First-principles data

Q: What does DFT-PBE give for alpha-Ti (P6<sub>3</sub>/mmc) (+1.5% uniaxial strain along [1-100], other dimensions held)?
A: The mean distance to the nearest neighbour is 2.878 Å, the shortest distance from Ti to its first shell of neighbours is 2.878 Å and the longest distance from Ti to its first shell of neighbours is 2.971 Å.

Q: What does DFT-PBEsol give for RbKSn2O3 (R-3m) (+1% biaxial strain in the (0001) plane, other dimensions held)?
A: The mean distance to the nearest neighbour is 2.339 Å, the shortest distance from O to its first shell of neighbours is 2.062 Å and the longest distance from O to its first shell of neighbours is 2.062 Å.

Task: estimate the DFT-PBE result for Ta<sub>3</sub>W<sub>2</sub>Cr<sub>3</sub>N<sub>4</sub> (P4mm) (+2.4% biaxial strain in the (001) plane, other dimensions held).
Answer: mean distance to the nearest neighbour 2.128 Å, shortest distance from Ta to its first shell of neighbours 2.214 Å and longest distance from Ta to its first shell of neighbours 2.315 Å

Task: estimate the DFT-PBE result for BaMoO<sub>3</sub> (Pm-3m) (on the lattice of BaBiO3).
Answer: mean distance to the nearest neighbour 2.394 Å and mean distance from the Mo site to its 6 nearest neighbours 2.211 Å

Q: What does DFT-PBEsol give for Ga<sub>2</sub>AlN<sub>3</sub> (P3m1) (+1.5% biaxial strain in the (0001) plane, other dimensions held)?
A: The mean distance to the nearest neighbour is 1.938 Å, the shortest distance from Al to its first shell of neighbours is 1.906 Å and the longest distance from Al to its first shell of neighbours is 1.937 Å.

Task: estimate the DFT-PBE result for LiCa<sub>2</sub>BiO<sub>4</sub> (P4/mmm) (on the lattice of LiCa2InO4).
Answer: mean distance to the nearest neighbour 2.143 Å and mean distance from the Bi site to its 4 nearest neighbours 2.043 Å

Q: What does DFT-PBEsol give for ZrSiCSn (Pmn2<sub>1</sub>) (on the lattice of GeSiCSn)?
A: The mean distance to the nearest neighbour is 2.188 Å and the mean distance from the Zr site to its first shell of neighbours is 2.825 Å.

Task: estimate the DFT-PBE result for Sr<sub>2</sub>AlNbO<sub>6</sub> (P4/mmm) (on the lattice of Sr2RuNbO6).
Answer: mean distance to the nearest neighbour 2.129 Å and mean distance from the Al site to its 6 nearest neighbours 2.011 Å

As measured, Co (Fm-3m) has a = 3.554 Å (fcc, X-ray diffraction).
Task: estimate the DFT-PBEsol result for fcc Co.
Answer: mean distance to the nearest neighbour 2.450 Å, lattice constant a 3.465 Å and mean distance from the Co site to its 12 nearest neighbours 2.450 Å

Task: estimate the DFT-PBE result for Cu<sub>2</sub>NF (P-4m2) (+3% biaxial strain in the (001) plane, other dimensions held).
Answer: mean distance to the nearest neighbour 1.989 Å, shortest distance from N to its first shell of neighbours 1.907 Å and longest distance from N to its first shell of neighbours 1.907 Å

Task: estimate the DFT-PBEsol result for an isolated sheet of SnSe (+1% biaxial strain in its plane).
Answer: mean distance to the nearest neighbour 2.679 Å, height between the outermost atoms 2.690 Å and shortest distance from Sn to its first shell of neighbours 2.679 Å

Task: estimate the PBE+D3(BJ) result for ordered BiI<sub>0.5</sub>Br<sub>0.5</sub> (Cm) (+1.5% shear strain between [100] and [010]).
Answer: mean distance to the nearest neighbour 3.011 Å, shortest distance from Bi to its first shell of neighbours 2.942 Å and longest distance from Bi to its first shell of neighbours 3.116 Å